Experiment gives Ge3N4 (phase not stated) a formation enthalpy of -68.2 kJ/mol (298 K). PBE gives γ-Ge3N4 (remark: doubtful: it includes the strain energy of another functional's geometry) a formation energy of 0.08 eV per atom.
PBEsol gives monoclinic NbTaAl2Se8 (space group No. 12) a formation energy of -0.68 eV per atom.
optB88-vdW gives HfSiC2 (space group P63mc) (remark: doubtful: it includes the strain energy of another functional's geometry) a formation energy of -0.12 eV per atom.
PBE+D3(BJ) gives monoclinic Al3In2As5 (space group No. 5) (remark: doubtful: it includes the strain energy of another functional's geometry) a formation energy of -0.31 eV per atom.
PBEsol gives hexagonal SnFe2Si (space group No. 187) a formation energy of -0.21 eV per atom.
WC gives trigonal ScLaO3 (space group No. 156) a formation energy of -3.61 eV per atom.
PBEsol predicts that In4Ga2N3As3 (space group Cm) has a formation energy of 0.01 eV per atom.
In experiments on K2SiO3 (phase not stated), the formation enthalpy is -1548.1 kJ/mol (single crystal, 298.15 K, HF solution calorimetry). MACE-MPA-0 (machine-learned potential) gives monoclinic K2SiO3 (space group No. 15) a formation energy of -2.23 eV per atom.
PET-OMat-S (machine-learned potential) predicts that tetragonal AlIn2Sc2N5 (space group No. 107) has a formation energy of -0.83 eV per atom.
PBEsol gives Mg2Zn3O5 (space group Cm) a formation energy of -1.97 eV per atom.
SevenNet-0 (machine-learned potential) gives trigonal W2TiS3Se3 (space group No. 156) (remark: doubtful: it includes the strain energy of another functional's geometry) a formation energy of -0.86 eV per atom.
PBE gives hexagonal WP (space group No. 186) (remark: doubtful: it includes the strain energy of another functional's geometry) a formation energy of 0.12 eV per atom.
PBE predicts that rhombohedral Al2AsP (space group No. 166) has a formation energy of -0.27 eV per atom.
r2SCAN gives KMnP2S7 (space group C2) (remark: doubtful: it includes the strain energy of another functional's geometry) a formation energy of -0.69 eV per atom.
PBE gives monoclinic Pt3TiSi3Ge (space group No. 6) a formation energy of -0.58 eV per atom.
PET-OMat-S (machine-learned potential) predicts that hexagonal AlWNb (space group No. 187) has a formation energy of 0.16 eV per atom.